Computed values

formula & space group & system & method & remark & result \\
\hline
H$_2$O(ad) → OH(ad) + H(ad) on EtCp/Ir(211) (EtCp precoverage 1.6 × 10¹⁴ cm⁻²) & - & periodic surface cell of 1.82 square nanometres & optB88-vdW//rev-vdW-DF2 & not checked against measurements & ΔE of reaction with adsorbates at infinite separation -0.73 eV \\
zinc-blende ZnS & F-43m & vacancy of Zn, net spin 0 μB at charge 0 and 1 μB at charge -1 & DD-r2SCAN & one charge is never the lowest (negative U); such values missed their lab check & structural relaxation energy of the q = -1 state from the atomic positions of the q = 0 state 2.61 eV \\
2H-AlN & - & pair made of gallium at the aluminum position and boron at the aluminum position ($\mathrm{Ga_{Al}}$–$\mathrm{B_{Al}}$), charge +1, spin 1/2, about C1 symmetry, nucleus: Al with 4 N at 1.86 to 1.88 Å, 1.88 Å from the atom with the most spin, the lower in isotropic coupling's size of 2 such & PBEsol on HSE06 geometries & - & N↑ − N↓ in the atom's Voronoi cell 0.002 electrons \\
amorphous gallium zinc oxide (Ga:Zn = 1:1 in atomic ratio) with interstitial hydrogen & - & E$_F$ at CBM, ½H$_2$ as reference state, 162-atom structure no. 7 & r²SCAN & a learned potential made the glass; the activation energy is too high, to judge by measurements & formation energy of the most stable site plus percolation barrier for migration, charge +1 0.54 eV \\
hexagonal NbN & P$\bar{6}$m2 & vacancy-assisted nickel migration, substituting for Nb, as a complex with a vacant Nb site & RPBE on r2SCAN geometries & the same calculation in r2SCAN missed its lab check & diffusion activation energy at constant vacancy concentration 1.99 eV \\
F interstitial at the (103)[010] symmetric tilt GB in C11b MoSi$_2$ & - & solute coverage of one atom per 0.99 nm² & r²SCAN & not checked against measurements & lowest segregation energy relative to an interstitial site in bulk MoSi$_2$ (negative = favored) -1.45 eV \\
amorphous In-Ga oxide (In:Ga = 1:2) & - & Ga atom (neighbours O at 1.86, 1.87, 1.88, 1.95 and 2.06 Å; nearest metal Ga at 3.02 Å), defect-free, quenched sample 8 & r²SCAN & not checked against measurements; a learned potential made the glass & Ga 1s BE shift (initial state only) vs. mean Ga BE of the defect-free film -0.26 eV \\
non-crystalline Ga$_2$O$_3$ & - & O atom (neighbours Ga at 1.81 Å (which has 4 O), Ga at 1.86 Å (5 O), Ga at 2.08 Å (4 O); 2.18 Å from the defect) at an O vacancy (charge 0; the missing O was bonded to 3 Ga; nearest metals Ga at 1.4 Å, Ga at 1.7 Å, Ga at 2.3 Å, Ga at 3.0 Å and Ga at 3.6 Å), spectrum broadened by 1 eV, photon energies calibrated using the experimental ZnO peak & r2SCAN with a full core hole & such values missed their lab check; a learned potential made the glass & photon energy at which the O K-edge absorption cross section first reaches 0.25 Mb 531.99 eV; centroid energy of the O K-edge absorption spectrum between 528 and 548 eV 538.82 eV; energy of the 1st of 4 peaks in the oxygen K-edge X-ray absorption spectrum 534.2 eV; energy position of oxygen K-edge XANES peak 2 of 4 535.3 eV; O K-edge absorption peak energy (3rd of 4 peaks) 538.7 eV; O K-edge XANES peak energy (peak 4 of 4) 545.6 eV \\
the reaction CHCCHO* → CHCCH* + O* on Rh(100) & - & - & r2SCAN+rVV10//rev-vdW-DF2 & the same calculation in rev-vdW-DF2 missed its lab check & E$_{TS}$ − E$_{IS}$, with the adsorbed reactant as initial state 1.24 eV; transition-state energy referenced to the vapor-phase reactant -3.34 eV \\
gas-phase ion-pair formation e⁻ + Ti(NMe2)3(O2CH) → Ti(NMe2)2(O2CH)⁻ + NMe2⁺ (rearranged) + e⁻ & - & - & r2SCAN-D4//ωB97X-D3(BJ) & not checked against measurements; a ground state's spin is unsure & thermodynamic threshold (T = 0 K) 8.91 eV \\
the gas-phase dissociative ionization e⁻ + ZrCl4(CO) → ZrCl4 + CO⁺ + 2 e⁻ & - & - & CCSD(T)//ωB97X-D3(BJ) & not checked against measurements & thermodynamic threshold (T = 0 K) 14.22 eV \\
ScAl7N8 & Cm & interstitial Ta, an ordered alloy & DD-RSH-CAM & a lower state may be missing; a charge may not be stable; a further charge may be stable; this method missed its lab check & minimum stable charge state -3 e \\
amorphous In-Ga-Zn oxide (In:Ga:Zn = 2:3:1) & - & hydroxyl's O at interstitial H (charge +1) & r2SCAN with half a core hole & such values missed their lab check; a learned potential made the glass; some sites aren't minima in HSE06; some sites include a lasting rearrangement of the glass & highest of 34 site-resolved oxygen K-edge absorption centroids (taken from 528 to 548 eV, spectra broadened by 1 eV and calibrated to the experimental ZnO peak) 540.87 eV; 1σ spread of the O K-edge absorption centroid over 34 sites 0.37 eV; normalized first moment of the O K-edge absorption spectrum over 528–548 eV (1 eV broadening, calibrated to the measured ZnO peak, 4-site average for O bound to 2 Ga) 540.35 eV; site-averaged O K-edge NEXAFS centroid for the 3 atoms with a first coordination shell of 2 In and 1 Zn (528–548 eV window, 1 eV broadening, calibrated to the experimental peak position of ZnO) 540.14 eV; normalized first moment of the O K-edge absorption spectrum over 528–548 eV (1 eV broadening, calibrated to the measured ZnO peak, 6-site average for O bound to 3 In) 539.77 eV; site-averaged O K-edge NEXAFS centroid for the 9 atoms with a first coordination shell of 1 In and 1 Ga (528–548 eV window, 1 eV broadening, calibrated to the experimental peak position of ZnO) 540.24 eV \\
cubic HfC & Fm$\bar{3}$m & vacancy-assisted zirconium migration, substituting for Hf, as a complex with a vacant Hf site & RPBE on r2SCAN geometries & not checked against measurements; a lower path may be missing; activation energies built on it missed their lab check & E$_m$ (3D) 4.72 eV; energy of the highest solute–vacancy exchange transition state above the lowest-energy solute–vacancy pair 4.42 eV \\
V_O–N complex near the Al$_2$SiO$_5$/GaN(0001) interface & - & Al$_2$SiO$_5$/GaN interface #1 (Ga-polar, (0001)), 0.8 Å on the amorphous Al$_2$SiO$_5$ side & HSE & one site in one model; one charge is only metastable; the glass itself may hold the carrier; this method missed its lab check & Fermi level position above the GaN VBM where the stable charge state changes between +3 and +2 -0.22 eV \\
c-Si & - & pair made of a sodium interstitial defect and substitutional gold ($\mathrm{Na_{i}}$–$\mathrm{Au_{Si}}$), charge +1, spin 1/2, about Cs symmetry, nucleus: Si with 4 Si at 2.35 to 2.36 Å, 3.77 Å from the atom with the most spin, mean of 2 alike & DD-PBE0 on HSE06 geometries & the ground state is unsure; the isotropic part lacks core polarization & ²⁹Si Fermi contact term -14.4 MHz; silicon-29 dipolar hyperfine coupling constant (A∥ − A$_{iso}$)/2 -4.47 MHz \\
amorphous In-Ga-Zn oxide (In:Ga:Zn = 3:2:1) & - & In atom (bonded to 6 O; 2.56 Å from the defect) at interstitial H (charge -1; as a hydroxyl; nearest metals In at 2.6 Å, In at 2.6 Å, Ga at 2.7 Å, In at 2.7 Å and Ga at 3.0 Å) & r²SCAN & not checked against measurements; a learned potential made the glass; it may ionize in a larger cell; metals trap two of the electrons, and in HSE06 such forms are almost never as stable as charge +1; without the cell's charged background, about 0.2 eV higher per unit of positive charge; with the core hole its sign may differ & In 1s BE shift (initial state only) vs. mean In BE of the defect-free film 0.11 eV; change in the atom's initial-state In 1s binding energy on introducing the defect -0.06 eV \\
wurtzite GaN & - & tungsten interstitial defect ($\mathrm{W_{i}}$), charge +1, spin 1/2, about Cs symmetry, nucleus: N with 3 Ga at 1.96 to 2.00 Å and 1 W at 2.15 Å, 2.15 Å from the atom with the most spin, mean of 2 alike & DD-PBE0 on HSE06 geometries & - & isotropic part of the nitrogen-14 hyperfine tensor 3.81 MHz; dipolar hyperfine coupling T of ¹⁴N (A∥ = A$_{iso}$ + 2T) 3.45 MHz; e²Qq/h (¹⁴N) -0.90 MHz; N↑ − N↓ in the atom's Voronoi cell 0.068 electrons \\
Mo(CH$_2$CHCH$_2$)$_3$(CH$_2$CHCH)* → Mo(CH$_2$CHCH$_2$)$_3$* + CH$_2$CHCH* on Mo(110) precovered with 9.1 O atoms/nm² & - & periodic surface cell of 1.75 square nanometres & harmonic transition-state theory on optB88-vdW//rev-vdW-DF2 & the same calculation in rev-vdW-DF2 missed its lab check on clean surfaces' barriers & lg(k$_{fwd}$/s⁻¹) at 200 °C 8.7; lg(k$_{fwd}$/s⁻¹) at 300 °C 9.6; lg(k$_{fwd}$/s⁻¹) at 400 °C 10.3; log10 of the site-normalized backward rate constant in s⁻¹ at unit coverages, 300 °C 2.7 \\
orthorhombic NiSi & Pnma & cadmium at the silicon position ($\mathrm{Cd_{Si}}$), chemical potentials bounded by the elemental phases or spontaneous vacancy formation, competing compounds not considered & optB86b-vdW on r2SCAN geometries & not checked against measurements & Cd impurity formation energy in the Ni-rich limit, referenced to bulk Cd 0.47 eV; Cd impurity formation energy in the Si-rich limit, referenced to bulk Cd 1.45 eV \\
perovskite cell of 8 SrTiO$_3$ units with 4 of its strontium atoms replaced by barium & - & one quasi-random cell, (110) film clamped to the lattice of SrRuO3, space group Ama2, pseudocubic axes a ≤ b, single domain at 0 K and fixed strain & r2SCAN+rVV10 with PBEsol's Born charges and ε∞ & this method missed its lab check; functionals disagree over twofold along one direction; functionals give different space groups; for one orientation of the dopants; the cell is polar, so this may be a frozen ferroelectric's response; omits the quantum motion that keeps real SrTiO3 non-polar & average static dielectric constant 234; static dielectric constant perpendicular to the film 67.9; static ε$_r$ (E ∥ a) 82.4; static relative permittivity along the b axis 82.4; static permittivity ε$_c$ 540 \\
polar orthorhombic (Pca21) ZrO2 with Ca on 6.25% of the cation sites and Mo on 6.25% of the cation sites & - & stress-free, one quasi-random Zr28Ca2Mo2O64 cell, lowest unconstrained path found for polarization reversal in 32 formula units & r2SCAN+rVV10 & - & V‡ per cation site 34.40 Å3; calculated energy band gap (at the transition state) 2.38 eV \\
lone vanadium atom on a free-standing one-layer 1T-TiS$_2$ membrane with one missing S atom in the top face & - & at the highest point of the minimum-energy path through the sheet & r2SCAN+rVV10 & - & signed height from the midplane of the layer, positive above -0.32 Å; Bader charge of V 1.12 e; Hirshfeld magnetic moment of V 1.04 Bohr magnetons; M$_{tot}$ 2.99 Bohr magnetons; minimum V–S separation 2.14 Å; minimum V–Ti separation 2.53 Å \\
diamond-cubic Ge & Fd$\bar{3}$m & substitutional mercury ($\mathrm{Hg_{Ge}}$), at the measured lattice, charge -1, spin 1/2, about Cs symmetry, nucleus: Hg with 4 Ge at 2.50 to 2.59 Å, part of the defect, 2.59 Å from the atom with the most spin & DD-PBE0 on HSE06 geometries & probably depends on the cell's size; sensitive to the k-mesh; the isotropic part lacks core polarization & A$_{iso}$(¹⁹⁹Hg) -166 MHz; anisotropic ¹⁹⁹Hg hyperfine constant b (A∥ = a + 2b) 92.7 MHz \\
CH$_2$CHCH$_2$O(ads) → CH$_2$CHCHO(ads) + H(ads) on the Ni(111) surface & - & - & r2SCAN+rVV10//rev-vdW-DF2 & not checked against measurements & ΔE of reaction with adsorbates at infinite separation -0.29 eV \\
gaseous Zn(OSiMe3)2 & - & name: bis(trimethylsiloxo)zinc & binary-encounter-Bethe (BEB) theory on G0W0 levels//ωB97X-D3(BJ) & not checked against measurements & electron ionization (EI) cross-section peak energy 76 eV \\
polar orthorhombic HfO$_2$ & Pca2$_1$ & aluminum at the hafnium position ($\mathrm{Al_{Hf}}$), spin state with total moment 1 μB for defect charge 0 and 0 μB for defect charge -1 & HSE & the same atoms are lower as another defect & generalised configuration coordinate offset ΔQ between the 0 and -1 charge states 3.43 amu^½ Å; peak atomic displacement for the 0/-1 charge-state pair 0.20 Å \\
m-ZrO$_2$ & - & gallium at the zirconium position ($\mathrm{Ga_{Zr}}$), charge +1, spin 1, about C1 symmetry, nucleus: Zr with 7 O at 2.06 to 2.27 Å, 3.72 Å from the atom with the most spin & r2SCAN on HSE06 geometries & a lower, rearranged state exists; the isotropic part is numerically unsure by about 3 MHz; the isotropic part lacks core polarization; in a test radical the isotropic part was over 25% off the all-electron value & isotropic ⁹¹Zr HFCC 6.58 MHz \\
180° domain wall on (11$\bar{2}$0) in R3c LiNbO$_3$ & - & ferroelectric Y wall, ε$_{11}$ = ε$_{22}$ = -3% (3 ∥ polar axis) & GGA-PBEsol & not checked against measurements & DW energy 162.9 mJ/m²; E$_a$ for one-step motion of the whole domain wall, per unit area 51.6 mJ/m²; polarization difference across the domain wall 174.4 μC/cm² \\
polar orthorhombic (Pca21) HfO$_2$ with Al on 6.25% of the cation sites and Ta on 6.25% of the cation sites & - & (001) layer under equibiaxial strain of -2%, one Hf$_{28}$Al$_2$Ta$_2$O$_{64}$ special quasi-random cell, domain-wall-free switching through Pbcm with oxygen displaced across the cation layers & LDA & the same calculation in r2SCAN+rVV10 missed its lab check; real films switch at far lower fields & E$_c$,int from the path's maximum slope, forward direction 18.4 MV/cm; intrinsic E$_c$ from the steepest slope of the path (backward) 14.7 MV/cm \\
α-cristobalite SiO$_2$(101) with a surface chlorine density of 4.9 nm⁻² & - & etch step (*O)SiCl3 + Cl2(g) → *OCl + SiCl4(g) (Cl2 breaking the last Si-O back bond; once the site has reacted with 2 HCl), lateral cell size: 1.63 nm² & rev-vdW-DF2//r2SCAN+rVV10 & not checked against measurements & adsorption energy of the pre-reaction complex (negative if exothermic) -0.26 eV; net energy change from isolated reactants to isolated products 1.31 eV; reaction energy ΔE$_r$ (free reactants to adsorbed products, desorption excluded) 0.98 eV; desorption energy E$_{des}$ of the volatile product 0.33 eV \\
amorphous InGaZnO4 of low density (5.24 g/cm³) & - & In atom (with a share of the trapped electrons; neighbours O at 2.07, 2.22, 2.50 and 2.51 Å; nearest metal Zn at 2.54 Å; 1.91 Å from the defect) at an O vacancy with one H 2.5 Å away (charge -1; as H on metal; the missing O was bonded to 1 In and 2 Zn; the metals nearest to the vacant site are Zn at 1.2 Å, In at 1.9 Å, Zn at 2.8 Å, Ga at 3.1 Å and Ga at 3.4 Å) & r²SCAN & not checked against measurements; a learned potential made the glass; metals trap two of the electrons, and in HSE06 such forms are almost never as stable as charge +1; without the cell's charged background, about 0.2 eV higher per unit of positive charge; with the core hole its sign may differ & In 1s BE shift (initial state only) vs. mean In BE of the defect-free film 0.14 eV; change in the atom's initial-state In 1s binding energy on introducing the defect 0.01 eV \\